DFT results

| crystal | space group | system | method | E$_{vac}$ − E$_{CBM}$ [eV] |
|---|---|---|---|---|
| ordered Mg$_{0.5}$Hg$_{0.5}$S | #33 | (100)-oriented surface, 14.2 Å thick film | DFT (PBEsol) | 4.50 |
| LaTlSeTe | R3m | (11-20) surface, 11.2 Å film | hybrid DFT (HSE06) | 2.80 |
| AuAsO$_{4}$ | #82 | (100)-oriented surface, 12.1 Å thick film | PBEsol+D3(BJ) | 6.20 |
| TiCl2 | Fmm2 | sheet, 4 layers | r2SCAN+D3(BJ) | 3.42 |
| ZnAs$_{2}$ | #14 | (001)-oriented surface, 11.7 Å thick film | DFT (PBEsol) | 4.73 |
| KTlSe$_{2}$ | #140 | (101)-oriented surface, 13.2 Å thick film | DFT (r2SCAN) | 3.65 |
| RbAgC$_{2}$ | #123 | (110)-oriented surface, 18.9 Å thick film | HISS | 2.11 |
| SrLaAgSe$_{3}$ | #11 | (001)-oriented surface, 9.7 Å thick film | HISS+SOC | 3.19 |